Computed values

Formula & Case & Method & Remark & Result \\
\hline
an As vacancy near the interface of Al2O3 on In-terminated InAs(001) & 2.0 Å into the InAs from interface 1, the upper cation-terminated (001) face of InAs against Al2O3, at a site bonded to 4 In & DFT (r2SCAN) & one site in one model; includes a wider rearrangement of the stack; the defect moves or rebonds away from this site; a charge may be bound only by the small cell; the same calculation in HSE06 missed its lab check & effective correlation energy U_eff at charge state -1 0.85 eV \\
interstitial C near the interface of SiO2 on 4H-SiC(11-20) & 2.5 Å into the amorphous SiO2 from interface 2, bonded to 2 O + 1 Si at charge +2, bonded to 2 O + 1 Si at charge -2 & DFT (r2SCAN) & one site in one model; includes a wider rearrangement of the stack; its rebonding leaves an atom further out short of a bond; the defect moves or rebonds away from this site; the same calculation in HSE06 missed its lab check & effective correlation energy U_eff at charge state 0 1.66 eV \\
gallium vacancy near the interface of Al$_{2}$SiO$_{5}$ with the (0001) surface of GaN & 1.5 Å into the GaN from interface 2, the N face, (000-1), of GaN against Al2SiO5, at a site bonded to 4 N & HISS & one site in one model; not converged with the cell's size; the same calculation in HSE06 missed its lab check & effective correlation energy U_eff at charge state -2 0.98 eV \\
vacant As site close to the coherent, pseudomorphic Al$_{0.25}$Ga$_{0.75}$As/GaAs(001) interface & 6.4 Å into the GaAs from interface 1, at a site bonded to 4 Ga & hybrid DFT (HSE06) & one site in one model; this method missed its lab check & effective correlation energy U_eff at charge state +2 -0.32 eV; effective correlation energy U_eff at charge state +1 0.98 eV; effective correlation energy U_eff at charge state 0 -0.15 eV \\
near-interfacial O vacancy in the am-Al$_{2}$O$_{3}$/ZnO(11$\bar{2}$0) heterostructure & 4.2 Å into the amorphous Al2O3 from interface 1, at a site bonded to 3 Al & HISS & one site in one model; a lower structure may be missing; the same calculation in HSE06 missed its lab check & effective correlation energy U_eff at charge state +1 -1.64 eV \\
vacancy on the Ga site near the interface of Si$_{3}$N$_{4}$ on both polar surfaces of Al$_{0.25}$Ga$_{0.75}$N & 5.8 Å into the Al0.25Ga0.75N from interface 1, the metal face, (0001), of Al0.25Ga0.75N against Si3N4, at a site bonded to 4 N & HISS & one site in one model; the defect moves or rebonds away from this site; the same calculation in HSE06 missed its lab check & effective correlation energy U_eff at charge state +3 0.86 eV \\
vacant Al site close to the coherent, pseudomorphic Al$_{0.25}$Ga$_{0.75}$N/GaN(0001) interface & 6.1 Å into the Al0.25Ga0.75N from interface 2, the N face, (000-1), of GaN against Al0.25Ga0.75N, at a site bonded to 4 N & TASK & one site in one model; the same calculation in HSE06 missed its lab check & effective correlation energy U_eff at charge state -1 0.40 eV \\